Calculated properties

- reaction Ru(C2H5)(Cp)* → Ru(Cp)* + C2H5* on Ru(0001): rev-vdW-DF2 (remark: this method missed its lab check; no saddle, as the path falls straight to the products) E_a along the proposed path (from the adsorbed reactant) 0.21 eV
- reaction Zn(N(CH3)2)(C2H5)* → Zn(C2H5)* + N(CH3)2* on W(110): optB88-vdW//rev-vdW-DF2 (remark: the same calculation in rev-vdW-DF2 missed its lab check; no saddle, as the path falls straight to the products; the top lies below the separated reactants or products) E_a along the proposed path (from the adsorbed reactant) -0.11 eV, top of the proposed energy profile, with the gas-phase reactant as the zero of energy -2.94 eV
- MoF₆* → MoF₅* + F* on Mo(110) precovered with 10.7 H/nm², supercell area of 1.12 nm²: RPBE//rev-vdW-DF2 (remark: a bond is so stretched that an adsorbate may be little more than its pieces; an adsorbed state may be short-lived; a ligand has nearly left the adsorbed molecule; the barrier may be too low, as DFT didn't follow the whole path; no saddle was found on the path; the top lies below the separated reactants or products) E_a along the proposed path (from the adsorbed reactant) -0.01 eV
- the reaction Al(CH3CH(CH2)CH3)3* → Al(CH3CH(CH2)CH3)2* + CH3CH(CH2)CH3* on Al-terminated θ-CuAl2(001) precovered with 15.9 Al per nm², 1.83 nm² cell: rev-vdW-DF2 (remark: this method missed its lab check on clean surfaces' barriers; the surface itself rearranges; a bond is so stretched that an adsorbate may be little more than its pieces; an adsorbed state may be short-lived; no saddle was found on the path) E_a along the proposed path (from the adsorbed reactant) 0.02 eV
- surface dissociation step SiF₂N(CH₃)₂* + * → SiFN(CH₃)₂* + F* on Ni/Si-terminated NiSi(111): rev-vdW-DF2 (remark: this method missed its lab check; no saddle, as the path falls straight to the products) E_a along the proposed path (from the adsorbed reactant) 0.80 eV
- surface dissociation step CHOH* + * → COH* + H* on Al/Co-terminated CoAl(110): optB88-vdW//rev-vdW-DF2 (remark: the same calculation in rev-vdW-DF2 missed its lab check; no saddle, as the path falls straight to the products) E_a along the proposed path (from the adsorbed reactant) 0.03 eV
- the reaction AlHF* → AlF* + H* on Al-terminated γ-TiAl(110): RPBE//rev-vdW-DF2 (remark: no saddle was found on the path) E_a along the proposed path (from the adsorbed reactant) 0.20 eV
- elementary step cyclo[C(CH₃)(SiCl)CHCHCHCH]* → C5H4Me* + SiCl* on the silicon-terminated PtSi(011) surface (cell with b < a < c): r2SCAN+rVV10//rev-vdW-DF2 (remark: the same calculation in rev-vdW-DF2 missed its lab check; the surface itself rearranges; no saddle, as the path falls straight to the products) E_a along the proposed path (from the adsorbed reactant) 0.88 eV
- reaction Ni(CH3N(CH3)CH2C(CH3)O)(dmap)* → Ni(dmap)* + CH3N(CH3)CH2C(CH3)O* on Al/Ni-terminated NiAl(110), dmap: 1-dimethylamino-2-propoxide: rev-vdW-DF2 (remark: this method missed its lab check; close to its periodic image, so may depend on the cell's size; no saddle was found on the path) E_a along the proposed path (from the adsorbed reactant) 0.29 eV
- dissociation of adsorbed HCl into adsorbed Cl and H on Rh(111): rev-vdW-DF2 (remark: this method missed its lab check; no saddle was found on the path) E_a along the proposed path (from the adsorbed reactant) 0.00 eV, top of the proposed energy profile, with the gas-phase reactant as the zero of energy -0.32 eV
- the reaction AlH(CH3)Cl* → Al(CH3)Cl* + H* on Al/Ir-terminated IrAl(110): rev-vdW-DF2 (remark: this method missed its lab check; a bond is so stretched that an adsorbate may be little more than its pieces; no saddle was found on the path) E_a along the proposed path (from the adsorbed reactant) 0.21 eV
- the reaction MoH(Cp)* → MoH* + (Cp)* on Si-terminated tetragonal MoSi2(112): optB88-vdW//rev-vdW-DF2 (remark: the same calculation in rev-vdW-DF2 missed its lab check; no saddle, and the path may rise further) E_a along the proposed path (from the adsorbed reactant) 1.58 eV
- fragmentation of surface-bound MoO₂(HBr)(NH₂)Br into surface-bound MoO₂(NH₂)Br and HBr on the (001) face of beta-Mo₂N terminated by molybdenum and nitrogen: optB88-vdW//rev-vdW-DF2 (remark: the same calculation in rev-vdW-DF2 missed its lab check; the barrier may be far too high, as the path may not begin at the reactant's lowest pose; no saddle, as the path falls straight to the products) E_a along the proposed path (from the adsorbed reactant) 2.79 eV
- dissociation of TaNCl₂* into TaNCl* and Cl* on N-terminated ε-TaN(101̄1): optB88-vdW//rev-vdW-DF2 (remark: the same calculation in rev-vdW-DF2 missed its lab check; no saddle, as the path falls straight to the products) E_a along the proposed path (from the adsorbed reactant) 0.39 eV
- Mo(N(CH₃)₂)4* dissociation to Mo(N(CH₃)₂)3* + N(CH₃)₂* on the Si termination of Mo₃Si(110): r2SCAN+rVV10//rev-vdW-DF2 (remark: the same calculation in rev-vdW-DF2 missed its lab check; an adsorbed state has a lower form, perhaps behind a barrier; no saddle was found on the path) E_a along the proposed path (from the adsorbed reactant) 0.24 eV
- reaction NiI* → Ni* + I* on Ni-terminated δ-Ni2Si(100) (axes b < a < c): rev-vdW-DF2 (remark: this method missed its lab check; no saddle was found on the path) E_a along the proposed path (from the adsorbed reactant) 0.67 eV
- reaction Al(acac)(CH3)2* → Al(acac)(CH3)* + CH3* on Al-terminated RuAl(100), acac: acetylacetonate: RPBE//rev-vdW-DF2 (remark: no saddle, as the path falls straight to the products) E_a along the proposed path (from the adsorbed reactant) 0.52 eV, top of the proposed energy profile, with the gas-phase reactant as the zero of energy -0.31 eV
- elementary step Ti(CH₃)Cl₂* + * → Ti(CH₃)Cl* + Cl* on Al₃Ti(110) with Al termination: RPBE//rev-vdW-DF2 (remark: no saddle was found on the path) E_a along the proposed path (from the adsorbed reactant) 0.33 eV
- reaction Co(CH2CHCH2)* → Co* + CH2CHCH2* on Co/Si-terminated CoSi(100) precovered with 8.5 SiCl per nm², supercell area of 1.17 nm²: optB88-vdW//rev-vdW-DF2 (remark: the same calculation in rev-vdW-DF2 missed its lab check on clean surfaces' barriers; the search may have missed a lower arrangement of the layer; a lower path may have been missed; no saddle, and the path may rise further) E_a along the proposed path (from the adsorbed reactant) 0.43 eV